DFT results

α-cristobalite SiO2(101) with 4.9 Si-CH3 per nm², etch step (*O)3Si(CH3) + HF(g) + H2O(g) → (*O)2SiF(CH3) + *OH + H2O(g) (HF breaking the Si-O back bond, with H2O as the proton's relay), 1.63 nm² cell; r²SCAN+rVV10 (remark: this method missed its lab check on barriers); ΔE‡ relative to the adsorbed reactants 1.35 eV; transition-state energy relative to the separated reactants 0.36 eV; reverse energy barrier ΔE‡ relative to an intermediate 0.09 eV
otherwise clean Si(001)-(2×1) with rebonded SB step edges, reaction BH2* → BH* + H* (decomposition of an adsorbed fragment; the group's H moves to a surface Si atom that is three or more bonds from its site, and its B atom bonds to a surface Si atom that is two bonds from its site) at two neighbouring rebonded atoms at a step's foot (Si-BH2 and Si-H), 4.73 nm² cell; r²SCAN+rVV10 (remark: this method missed its lab check on barriers; a bare dimer is flat rather than buckled in some state; a spin crossing wasn't calculated; its electronic state is in doubt; the steps were kept buckled, though a level form with spins is lower in some methods; the surface rearranged as it relaxed); forward reaction barrier, E$_{a}$,fwd 1.74 eV; activation energy of the reverse reaction 2.61 eV